Simulation summary

CaZn5O6 (P31m)
functional: DFT-LDA
volume: 12 Å³ per atom